Calculated properties

Crystal & Space group & Theory & 450 nm reflectance [%] & 550 nm reflectance [%] & 633 nm reflectance [%] & 650 nm reflectance [%] \\
\hline
orthorhombic Au1 Ge2 Si1 Sr2 & Fmmm & r2SCAN & 45 & 44 & 40 & 39 \\
orthorhombic calcium yttrium telluride Ca2YTe3 & Immm & r2SCAN+rVV10 & 22 & 16 & 12 & 11 \\
rhombohedral lanthanum rhodium platinum boride La2RhPt6B & R-3m & r2SCAN & 49 & 57 & 59 & 58 \\
half-Heusler MgNiSb & F-43m & r2SCAN & 33 & 10 & 43 & 44 \\
orthorhombic LaY4Bi5 intermetallic & Immm & r2SCAN+rVV10 & 41 & 41 & 41 & 41 \\
tetragonal Ge1 Sb1 Zr1 & P4/nmm & r2SCAN & 52 & 50 & 49 & 48 \\
monoclinic Ta2RuRh intermetallic & C2/m & r2SCAN & 56 & 57 & 57 & 58 \\
Y4Ag3Ga & R-3m & r2SCAN & 39 & 43 & 46 & 47 \\
rhombohedral Sc2Hf2Rh3 intermetallic & R-3m & r2SCAN & 35 & 50 & 50 & 50 \\
monoclinic C1 Se5 Y6 & C2/m & r2SCAN & 21 & 13 & 25 & 30 \\
tetragonal V2Rh9Pt intermetallic & P4/mmm & r2SCAN & 75 & 76 & 76 & 77 \\
EuPdPt & Imma & r2SCAN & 54 & 59 & 58 & 58 \\